Calculated properties

Crystal	System	Theory	Remark	Quadrupole interaction constant C_Q of the ⁷¹Ga nucleus [MHz]	Quadrupolar asymmetry
a-Ga-Zn-O (cation ratio Ga:Zn = 2:1)	Ga atom (with a share of the trapped electrons; neighbours O at 1.88, 1.91 and 2.04 Å; nearest metal Zn at 2.37 Å; 5.64 Å from the defect) at interstitial H (charge -1; as a hydroxyl; nearest metals Ga at 2.4 Å, Ga at 2.4 Å, Ga at 2.6 Å, Ga at 2.9 Å and Ga at 3.0 Å)	DFT (r2SCAN)	such values missed their lab check; a learned potential made the glass; metals trap two of the electrons; includes a lasting rearrangement of the glass	-29.1	0.67